Computed values

Ti2S3Se (P3m1), +1.5% biaxial strain in the (0001) plane by LDA (remark: doubtful) -> D(E) averaged from about 0.2 eV below to about 0.2 eV above E$_{F}$ 0.204 states/eV per atom
Pb$_{4}$S$_{2}$SeTe (Pm) by rev-vdW-DF2 -> electron band mass 0.26 m_0
niobium selenide Nb$_{3}$Se$_{4}$ (P6$_{3}$/m) by r²SCAN -> crystallographic density D$_{x}$ 6.398 g/cm³, average nearest-neighbor distance ⟨d$_{NN}$⟩ 2.607 Å, cell length a 10.13 Å, c 3.472 Å, mean first-shell distance at the Se site 2.677 Å [expt.: a = 10.012, c = 3.471 Å (Nb3Te4 type)]
Au-Zn compound AuZn$_{3}$ (Pm$\bar{3}$m) by GGA-PBE -> K$_{0}$ 95 GPa
Mn-Co-Ni compound Mn$_{3}$Co$_{2}$Ni (P4/mmm), biaxially strained by -1.6% in the (001) plane by PET-OMat-S (machine-learned potential) -> total energy per atom referenced to zero strain 4.146 meV/atom, ⟨σ$_{∥}$⟩ (tension positive) -3.448 GPa
molybdenum rhenium selenide MoReSe$_{4}$ (P$\bar{6}$m2) by rev-vdW-DF2 -> net magnetization 0.1 Bohr magnetons per atom
MgLa2Ge2 (P4/mbm), -3% uniaxial strain along [110] by GGA-PBEsol -> D(E) averaged from about 0.2 eV below to about 0.2 eV above E$_{F}$ 0.403 states/eV per atom, total energy per atom referenced to zero strain 7.758 meV/atom, σ (uniaxial, tension positive) -3.147 GPa
ZrGeSi$_{2}$O$_{8}$ (Cmm2) by RPBE -> cell volume per atom 10 Å³/atom
PrOCl (P4/nmm), biaxially strained by -3% in the (001) plane by LDA -> cell length a 3.799 Å, c 6.921 Å, crystallographic density D$_{x}$ 6.395 g/cm³, average nearest-neighbor distance ⟨d$_{NN}$⟩ 2.510 Å, d$_{min}$(O–first shell) 2.270 Å, longest center-to-vertex distance in the O coordination polyhedron 2.270 Å [expt.: unstrained PrOCl (PbFCl type, P4/nmm): a = 4.051, c = 6.81 Å]
Ga5Al2P2As5 (R3m) by RPBE -> theoretical E$_{gap}$ 0.8 eV
ScLuSi$_{2}$O$_{7}$ (C2) by GGA-PBEsol -> theoretical minimum direct band gap 4.824 eV
cubic Li$_{3}$Sb by rVV10 -> Hill-averaged shear modulus G$_{H}$ 24.76 GPa, VRH Young's modulus 58.94 GPa, C$_{11}$ 44.42 GPa, C$_{12}$ 25.35 GPa, C$_{44}$ 45.89 GPa